First-principles data

PBE run on MnP-type NiSi (Pnma), at 12 GPa finished: electronic density of states near the Fermi level (within about 0.2 eV) = 0.244 states/eV per atom
PBE run on A15 vanadium-gallium, (111)-layered antiferromagnetic order finished: electronic density of states near the Fermi level (within about 0.2 eV) = 1.923 states/eV per atom, largest local magnetic moment (spin contribution) = 0.000 μB, energy relative to the ferromagnetically initialized configuration = 1.11 meV per V atom
PBEsol run on Ni3Cu3Si2 (Pmm2) finished: electronic density of states near the Fermi level (within about 0.2 eV) = 0.496 states/eV per atom
PBE run on Cu3Sn (Pmmn), P = 9 GPa finished: electronic density of states near the Fermi level (within about 0.2 eV) = 0.258 states/eV per atom
PBEsol run on Fe2CoNi (P-6m2), +2% biaxial strain in the (11-20) plane finished: electronic density of states near the Fermi level (within about 0.2 eV) = 1.245 states/eV per atom, average electron speed at the Fermi level = 2.386 10⁵ m/s, near-EF spin polarization = -35.12 %, largest local magnetic moment (spin contribution) = 2.230 μB, total energy per atom referenced to zero strain = 3.460 meV/atom, direction-averaged in-plane stress σip (positive for tension) = 3.694 GPa
optB86b-vdW run on SiZrN2 (P4/mmm) finished: electronic density of states near the Fermi level (within about 0.2 eV) = 0.417 states/eV per atom, average electron speed at the Fermi level = 7.271 10⁵ m/s
revPBE run on CoNiSi4 (R-3m), (10-10) in-plane biaxial strain of +1% finished: electronic density of states near the Fermi level (within about 0.2 eV) = 0.184 states/eV per atom
PBE run on barium iron niobate (P4/mmm), (001) in-plane biaxial strain of +0.75% finished: electronic density of states near the Fermi level (within about 0.2 eV) = 0.239 states/eV per atom, near-EF spin polarization = -41.20 %, largest local magnetic moment (spin contribution) = 3.530 μB
r2SCAN run on Ca3Hf3Pb2C2 (P-4m2), at the lattice parameters of Ca3Hf3Sn2C2 finished: electronic density of states near the Fermi level (within about 0.2 eV) = 0.505 states/eV per atom
LDA run on TaVN2 (P-6m2), on the lattice of TaNbN2 (remark: doubtful) finished: electronic density of states near the Fermi level (within about 0.2 eV) = 0.093 states/eV per atom
PBEsol run on HfNbN2 (P-3m1), on the lattice of HfZrN2 (remark: doubtful) finished: electronic density of states near the Fermi level (within about 0.2 eV) = 0.234 states/eV per atom
PBEsol run on In4ISe2S (Cm) finished: electronic density of states near the Fermi level (within about 0.2 eV) = 0.474 states/eV per atom